First-principles data

With r²SCAN, we obtain for tetragonal Zr2Pd2AgAuIn2 (P-4m2) a formation energy of -0.56 eV/atom.

With r²SCAN, we obtain for tetragonal VMo2B2 (P4/mbm) a quadrupole coupling size (Mo) of 0.849 MHz, a highest NQR line (Mo) of 0.234 MHz, a field gradient Vzz (B) of 0.13 ×10²¹ V/m², a field gradient's asymmetry (B) of 0.95, a quadrupole coupling size (B) of 0.127 MHz and a highest NQR line (B) of 0.072 MHz.